According to DFT (PBEsol), vacancies created by randomly removing La atoms in lanthanum disilicide (I4$_{1}$/amd) (La-site fraction 19%, overall site fraction 6.2/100) (remark: from only two cells) has a typical nearest-neighbour La–La separation of 4.00 angstrom, a typical interatomic distance from lanthanum to the closest silicon atom of 3.08 angstrom and a typical nearest-neighbour Si–Si separation of 2.32 angstrom.